First-principles data

LDA gives substitutional Pt on the Li site (Pt_Li) in B1 lithium chloride (1 of 16 replaced) a net spin magnetization integrated over the cell of 1 μB and a highest spin magnetic moment among all atomic sites of 0.638 μB.
PET-MAD-S 1.6 (machine-learned potential) gives MoWSi4 (Cmmm) a B_0 of 197 GPa.
r2SCAN predicts that the (010) facet of SnHfO4 (Pnc2) (7.3-Å-thick slab) has a surface energy of 2.1 J/m^2.
revPBE gives a 2D sheet of SnZrS4 an electron affinity (EA) of 6.1 eV.
PBEsol gives HfSi2GeO8 (P-1) a cell volume per atom of 9 Å3/atom.
PBE gives the (010) surface of TaNbW2O8 (Cmm2) (3.5 Å film) (remark: doubtful: it includes the strain energy of another functional's geometry) a surface energy of 1.1 J/m^2.
PET-MAD-S 1.6 (machine-learned potential) gives the (010) surface of RhCuAl2 (C2/m) (7.1 Å film) a surface energy of 1.8 J/m^2.
PET-OMAD-S (machine-learned potential) predicts that K2AlInTe4 (I-42m) has a cell volume per atom of 32 Å3/atom.
LDA gives the (010) facet of Zn2SSe (Pmc2_1) (13.7-Å-thick slab) a valence band maximum below the vacuum level of 6.0 eV.
r2SCAN gives BeCdSn2P4 (I-4) a unit-cell parameter a of 5.641 Å and a c lattice constant of 11.34 Å.
PBEsol predicts that substitutional Au on the Pd site (Au_Pd) in PdPtSi (I-4m2) (1 of 8 replaced) has a near-Fermi-level density of states (DOS, window half-width ≈ 0.4 eV) of 0.418 states/eV per atom.
PBEsol gives the (100) surface of TiSi (Cmmm) (7.2 Å film) a surface energy of 1.7 J/m^2.
PBE gives the (010) surface of Nb2WCN2 (Amm2) (4.4 Å film) a near-Fermi-level density of states (DOS, window half-width ≈ 0.2 eV) of 0.761 states/eV per atom.
MACE-MPA-0 (machine-learned potential) gives a neutral Sn monovacancy (V_Sn) (site 1 of 2) in Sn3GeO8 (Cmmm) (vs. pure elements, 48 atoms/cell) a ΔE_f of 10.7 eV.
LDA gives a sheet of SnO (Pmn21) (3 layers) a valence band maximum below the vacuum level of 5.3 eV. When SnO (P4/nmm) is measured, the ionisation energy is 4.65 eV (film, p-type, measured in air, photoelectron spectroscopy in air).
PBE+D3(BJ) gives BiAg2O3 (Pc) (remark: doubtful: it includes the strain energy of another functional's geometry) a ΔE_f of -0.6 eV atom⁻¹.